Computed values

* bare W(110), reaction Mo(cht)(CO)3 → Mo(cht)(CO)2* + CO* (Mo(cht)(CO)3 = tricarbonyl(cycloheptatriene)molybdenum) at a full inhibitor layer of butanal (bound by butanal → C4H7O* + ½ H2; 4.0 per nm²), less one molecule per cell,, 1.48 nm² cell, gas at 10 Pa: transition-state theory on rev-vdW-DF2//r2SCAN+rVV10 (remark: not checked against measurements; a higher saddle may lie on the way; from a constrained structure, not a true saddle; the inhibitors move aside, over an unknown barrier; with estimated vibrations) Arrhenius parameter E_a for the rate constant from the adsorbed state at 250 °C 0.73 eV, log10 of the rate constant from the adsorbed state in s⁻¹ at 250 °C 6.4, log10 of the forward turnover frequency in s⁻¹ at 250 °C, neglecting the reverse reaction 4.1
* amorphous Al2O3 with 7.2 OH per nm², carrying the product of O-H* + RuCpEt(CO)2 → O-RuEt(CO)2* + CpH, reaction RuEt(CO)2* + H2 → RuH(CO)2* + C2H6, cell footprint 1.11 nm², gas pressure set to 10 Pa: transition-state theory on r2SCAN+rVV10 (remark: not checked against measurements; a higher saddle may lie on the way; one patch of a glass that a learned potential made; the precursor's own reaction is doubtful; the slab has a lower form) Arrhenius parameter E_a for the rate constant from the adsorbed state at 250 °C 0.53 eV, log₁₀ of the Arrhenius prefactor for the surface reaction starting from the adsorbed state, in s⁻¹, at 250 °C 9.8, log10 of the rate constant from the adsorbed state in s⁻¹ at 250 °C 4.7, log10 of the backward rate constant (s⁻¹) at 250 °C 2.7, log10 of the reactive sticking coefficient at 250 °C -8.1